According to HISS, a-In-Ga-Zn-O (In:Ga:Zn = 2:1:2) containing an H_i defect (remark: a learned potential made the glass; not checked against measurements; leaves out levels buried in the valence band; some of its traps are shallow in r2SCAN, and may ionise in a larger cell) has a standard deviation over sites of the filled Kohn-Sham defect level (charge -1, as a hydroxyl beside two trapped electrons) of 0.53 eV. At the HSE06-D3//r²SCAN+rVV10 level, C₂H₆ on pristine cubic (bixbyite) In₂O₃(111) (non-dissociative adsorption, θ = 0.56 nm⁻²) shows an adsorption energy (negative if bound) of -0.43 eV. According to transition-state theory on ωB97M-V//r²SCAN+rVV10, the reaction EtOH → OEt* + H* (by O-H scission; EtOH = ethanol) on a-TiO₂ with a surface OH coverage of 4.1 per nm² (in-plane cell area 1.46 nm², pressure of the gas 10 Pa) (remark: r2SCAN+rVV10 missed its lab check on sticking probabilities; one patch of a glass that a learned potential made; the product can fall back, so it assumes a further step that takes 1 s; the saddle may be that of another motion; with estimated vibrations) has a log10 of the net rate per site in s⁻¹, ignoring competing reactions (150 °C) of -6.8, a log10 of the net rate per site in s⁻¹, ignoring competing reactions (250 °C) of -7.7, a log10 of the net rate per site in s⁻¹, ignoring competing reactions (350 °C) of -8.5 and a log10 of the net rate per site in s⁻¹, ignoring competing reactions (450 °C) of -9.1. At the harmonic transition-state theory on optB88-vdW//rev-vdW-DF2 level, the reaction AlH2(N(CH3)2)* → AlH(N(CH3)2)* + H* on Al-terminated γ-TiAl(110) (remark: the same calculation in rev-vdW-DF2 missed its lab check on barriers; the saddle is mainly another motion than the bond's breaking) shows a log10 of the forward rate constant in s⁻¹ (200 °C) of 11.2, a log10 of the forward rate constant in s⁻¹ (300 °C) of 11.5, a log10 of the forward rate constant in s⁻¹ (400 °C) of 11.7, a log10 of the backward rate constant in s⁻¹ (300 °C, per site at unit coverages) of 7.5 and a log10 of the reaction probability per collision from the gas (300 °C) of 0.0. According to r²SCAN + T-matrix and Boltzmann transport, the point defect Cr(Si) in 3C-SiC (q = +2, no scattering by free electrons or holes) (remark: this method missed its lab check on dopants that give free carriers; the defect's scattering is probably a little low; may not be converged in the phonon mesh) has a lattice thermal conductivity at 300 K (1e17 defects/cm³) of 504 W/(m K), a lattice thermal conductivity at 300 K (1e18 defects/cm³) of 497 W/(m K), a lattice thermal conductivity at 300 K (1e19 defects/cm³) of 443 W/(m K), a lattice thermal conductivity at 300 K (1e20 defects/cm³) of 281 W/(m K) and a lattice thermal conductivity at 300 K (1e21 defects/cm³) of 129 W/(m K). According to LDA on r²SCAN+rVV10 geometries, an unsupported 6-cation-layer ZrO₂ (110) slab cleaved from the tetragonal P42/nmc phase (indexed to lattice parameters 3.6, 3.6 and 5.2 Å, both faces N-substituted, each with 1 × (2 N for 3 O) per 26 Å² cell) (remark: not checked against measurements; it may have no barrier to the lower form; only metastable) has a surface energy (mean of both faces, relative to the crystal and free NH3 and H2O at 0 K) of 5.07 J/m2, an energy relative to the bulk monoclinic (P21/c) phase and free NH3 and H2O at 0 K of 1448.7 meV per cation, an energy change from the bare film (per 3 O replaced by 2 N, taking up NH3 and giving off H2O, negative if favorable) of 4.811 eV and a magnitude of the difference between its faces' vacuum levels of 1.60 eV. At the scalar-relativistic ωB97M-V level, an isolated pair of neutral Al and S atoms (lowest electronic state found, relative to the separate atoms) (remark: not checked against measurements) shows an interaction energy (0.125 Å apart) of 10567.1 eV, an interaction energy (0.15 Å apart) of 7758.4 eV, an interaction energy (0.2 Å apart) of 4523.9 eV, an interaction energy (0.25 Å apart) of 2842.2 eV, an interaction energy (0.3 Å apart) of 1907.1 eV and an interaction energy (0.35 Å apart) of 1357.3 eV. According to PBEsol + Boltzmann transport with a constant mean free path, YCu2Sn2 in P4/nmm (r2SCAN structure) (remark: not checked against measurements) has a transverse orbital magnetoresistance Δρ/ρ (averaged over three axes, with field times mean free path at 100 T nm) of 4.6 %, a transverse orbital magnetoresistance Δρ/ρ (averaged over three axes, with field times mean free path at 1000 T nm) of 75 %, a longitudinal orbital magnetoresistance Δρ/ρ (averaged over three axes, with field times mean free path at 100 T nm) of 2.9 % and a longitudinal orbital magnetoresistance Δρ/ρ (averaged over three axes, with field times mean free path at 1000 T nm) of 33 %. According to RPBE, GaN (gallium nitride) in P6₃mc (hexagonal wurtzite, hydrostatic pressure held at 4 GPa, stretched along [0001], other stresses kept at their hydrostatic values, stress and strain zeroed after pressurization) has a true tensile stress (at 1% tensile strain) of 3.21 GPa, a true tensile stress (at 2.5% tensile strain) of 8.04 GPa, a true tensile stress (at 5% tensile strain) of 15.7 GPa, a true tensile stress (at 7.5% tensile strain) of 22.3 GPa, a true tensile stress (at 10% tensile strain) of 27.6 GPa and a true tensile stress (at 12.5% tensile strain) of 30.7 GPa. At the rev-vdW-DF2 level, Ge substituting for one Si atom at a depth of 2.8 Å in Si/Ti-terminated C54-TiSi₂(131) (lattice parameters a < b < c) shows a height of Ge above the clean surface's top atoms of -2.82 Å, a displacement of Ge from the lattice site of 0.01 Å, a distance from Ge to the nearest Si of 2.55 Å, a distance from Ge to the nearest Ti of 2.57 Å, a Bader charge of Ge of -0.59 e and a largest displacement of a host atom of 0.09 Å. According to r2SCAN, polar orthorhombic (Pca21) Hf₀.₅Zr₀.₅O₂ with Nd on 12.5% of the cation sites and compensating vacancies on 3.12% of the O sites (zero stress, one Hf₁₄Zr₁₄Nd₄O₆₂ SQS supercell, best unconstrained minimum-energy path found for switching 32 f.u.) (remark: not checked against measurements) has a switching barrier of 63.2 meV per formula unit. At the one-shot HSE06 on r²SCAN+rVV10 orbitals and geometries level, an unsupported 5-cation-layer HfO₂ (1̄11) slab cleaved from the monoclinic P21/c phase (44 Å² surface cell, 2 H₂O added to each of the top and bottom faces) (remark: this method missed its lab check; sensitive to the arrangement of H; the k-mesh can miss a band edge) shows an ionisation energy (from the bulk band edge, mean of both faces) of 7.28 eV. According to LAK on r²SCAN geometries, an H atom (neighbours Ga at 1.67 Å (which has 3 O), Ga at 1.72 Å (3 O); nearest O at 2.69 and 2.78 Å) at an O vacancy holding one H (charge +1; as H on metal; the missing O was bonded to 2 Ga and 1 Zn; nearest metals Ga at 2.0 Å, Ga at 2.0 Å, Zn at 2.9 Å, Ga at 3.2 Å and Ga at 3.3 Å) in amorphous 1:3:2 indium-gallium-zinc oxide (remark: such values missed their lab check, which had only other elements; a learned potential made the glass) has a quadrupole coupling C_Q of ²H of 0.065 MHz and a field-gradient asymmetry η of 0.60. According to LAK on r²SCAN geometries, an In atom (bonded to 5 O at 2.00 to 2.32 Å) in amorphous 2:1:1 indium-gallium-zinc oxide (no defects, quench #5) (remark: such values missed their lab check, which had only other elements; a learned potential made the glass) has a quadrupole coupling C_Q of ¹¹⁵In of -284 MHz. At the LAK on r²SCAN geometries level, an O atom (bonded to 3 Ga; 2.70 Å from the defect) at interstitial H (charge -1; as H on metal; nearest metals Ga at 1.5 Å, Ga at 2.7 Å, Ga at 2.9 Å, Ga at 3.1 Å and Ga at 3.4 Å) in a-Ga₂O₃ (remark: such values missed their lab check; a learned potential made the glass; usually not the lowest form at this charge) shows a quadrupole coupling C_Q of ¹⁷O of 3.62 MHz. At the HSE06 level, S-site Al in free-standing 2H-MoS₂ single layer (remark: not checked against measurements) shows a formation energy when neutral (from fcc Al and α-S) of 3.56 eV.